Calculated properties

BaSnO$_3$ (#74), substitutional rubidium impurity at the barium site, substituted fraction x = 1/6 by GGA-PBEsol => a-axis lattice constant 5.834 Å, b-axis lattice constant 8.253 Å, unit cell dimension c 5.834 Å, doped-site bond distance d$_{avg}$, averaged over the 12 nearest neighbours 2.980 Å, relative change in mean atomic volume 0.247 %
Rb$_2$NaHoF$_6$ (#225) by GGA-PBEsol => maximum spin magnetic moment on a single atom 3.856 μB
Au$_2$GaSn$_2$ (010) (#36), 13.0 Å slab by r²SCAN+SOC => DOS within ~0.2 eV of E$_F$ 0.300 states/eV per atom
Li$_4$Sr$_4$Bi$_3$Sb (#107) by GGA-PBEsol (remark: doubtful) => CBM effective mass 0.15 m_0
TbGa$_2$ (#191) by r²SCAN => DOS within ~0.2 eV of E$_F$ 0.894 states/eV per atom, average electron speed at the Fermi level 2.858 10⁵ m/s, spin polarisation of the electronic states near the Fermi level -61.38 %, maximum spin magnetic moment on a single atom 6.022 μB
Nb$_{12}$PtSn$_3$ (#47), neutral tin-site vacancy (site 1 of 2), 32-atom supercell by r²SCAN+SOC => DOS within ~0.4 eV of E$_F$ 1.053 states/eV per atom
RbKS (110) (#62), 10.6 Å slab by HSE => ⟨d$_{NN}$⟩ 3.121 Å, height difference between the highest and lowest nuclei in the film 10.34 Å, closest atom–atom distance 2.934 Å
MnBi2FeO6 (R-3) by GGA-PBEsol => cell volume per atom 12 Å³/atom
Ir$_2$InO$_6$ (#162), neutral nitrogen in an interstitial position, 27-atom host supercell, chemical potentials taken from the elemental phases by HSE (remark: doubtful: it includes the strain energy of another functional's geometry) => formation enthalpy 3.0 eV
GaBNP (#12) by r²SCAN+D3(BJ) => calculated direct gap E$_g$,dir 2.072 eV
Cs3CdBr5 (I4/mcm), Ga substituting for Cd, 1 in 4 by rSCAN (remark: doubtful: it includes the strain energy of another functional's geometry) => energy of substitution 1.3 eV
Ga3InAlP5 (Cm) by HSE (remark: doubtful) => CBM effective mass 0.36 m_0
Co$_4$ZnAl$_5$ (110) (#123), 6.0 Å slab by BEEF-vdW => WF 4.9 eV
TiVO$_3$ (#155), neutral vanadium-site vacancy, 40-atom supercell by GGA-PBEsol (remark: not the ground state) => DOS within ~0.4 eV of E$_F$ 0.537 states/eV per atom, spin polarisation of the electronic states near the Fermi level 31.39 %, total spin magnetic moment of the cell 12.04 μB, maximum spin magnetic moment on a single atom 1.349 μB
Ba$_3$Pb$_5$O$_8$ (#107) by HSE06+D3 => cell volume per atom 20 Å³/atom
Mg2CdTe3 (Cc), Bi substituting for Te (site 1 of 3), 1 in 18 by r²SCAN => energy of substitution 2.5 eV
NiO$_2$F (110) (#20), 11.9 Å slab by HSE (remark: doubtful: the cells may be in different spin or electronic states, so their differences needn't come from the stated change) => net spin moment 0.2 Bohr magnetons per atom
Pd$_{12}$AgSn$_3$ (#123) by DFT-LDA => DOS within ~0.4 eV of E$_F$ 0.723 states/eV per atom
BaH$_4$O$_2$Br$_2$ (#15) by HSE12s => calculated direct gap E$_g$,dir 5.774 eV
monoclinic Gd2O3 (C2/m), Sc substituting for Gd (site 1 of 3), 16.7% Sc by LDA+U => total spin magnetic moment of the cell 35 μB, maximum spin magnetic moment on a single atom 6.861 μB
HfPd$_2$Cu (#123) by HSE => calculated E$_g$ 0.0 eV
ScGeTaO$_6$ (#102) by DFT-LDA => calculated direct gap E$_g$,dir 2.092 eV
Ca$_2$CrNbO$_6$ (010) (#14), 11.0 Å slab by r²SCAN (remark: not the ground state) => E$_{surf}$ 1.5 J m-2
MgTi$_4$N$_5$ (010) (#71), 6.3 Å slab by HSE => DOS within ~0.2 eV of E$_F$ 0.190 states/eV per atom